Simulation summary

Crystal, Space group, Method, Result
tetragonal Mg3TiNi4, No. 123, DFT-r2SCAN, bulk modulus 107 GPa
tetragonal Sr2Ag3Sn4Ge, No. 115, DFT-r2SCAN, formation energy -0.3 eV per atom
tetragonal YCo9Al2, No. 127, DFT-r2SCAN, resistivity times mean free path along worst axis 19.6 ×10⁻¹⁶ Ω m²; spin polarisation of current 67 %
orthorhombic HfRhIn, No. 63, DFT-r2SCAN, absorption of a small sphere in water (400 to 700 nm) 15 μm²/μm³; absorption of a small sphere in water (700 to 1350 nm) 5.0 μm²/μm³
Cu3SbS3, P212121, r2SCAN shifted to the HSE06 gap, calculated onset above band gap 0.31 eV; onset of direct absorption at 10 per μm 2.74 eV; direct absorption at 589 nm 0.00 per μm; efficiency of an ideal solar cell 0.5 μm thick by direct absorption 14.4 %
cubic Sc3SiN, No. 221, DFT-r2SCAN, interband ε2 (0.5 eV) 0.69; interband ε2 (0.75 eV) 1.5; interband ε2 (1 eV) 16; interband ε2 (1.25 eV) 33; interband ε2 (1.5 eV) 24; interband ε2 (2 eV) 7.4
rhombohedral MgInTe2, No. 166, r2SCAN+rVV10, plasma frequency 3.95 eV; rms Fermi velocity 8.12 ×10⁵ m/s; resistivity times mean free path 25.9 ×10⁻¹⁶ Ω m²; lowest plasma frequency 3.88 eV; highest plasma frequency 4.09 eV; resistivity times mean free path along best axis 24.0 ×10⁻¹⁶ Ω m²
TmSb, Fm-3m, r2SCAN+rVV10, elastic constant (C11) 172 GPa; elastic constant (C12) 18.7 GPa; elastic constant (C44) 30.9 GPa
CuZnSi4O10, P4/ncc, r2SCAN+U, nearest neighbours (Si–O) 1.61 Å; nearest neighbours (Cu–O) 1.97 Å; nearest neighbours (Zn–O) 2.10 Å
monoclinic TlNiAu2O6, No. 15, DFT-HSE06, calculated band gap 1.6 eV
cubic CaPt4Si12, No. 204, DFT-r2SCAN, mean Bader charge (Ca) 1.45 e; mean Bader charge (Pt) -1.77 e; mean Bader charge (Si) 0.47 e
rhombohedral Pt3TeS8, No. 166, r2SCAN+rVV10, "electrons per atom (filled shells, Pt 5d) 8.2; band centre from the valence band top (filled shells, Pt 5d) -4.78 eV; electrons per atom (filled shells, Te 5s) 1.9; band centre from the valence band top (filled shells, Te 5s) -11.77 eV; electrons per atom (filled shells, Te 5p) 3.0; electrons per atom (filled shells, S 3p) 4.4"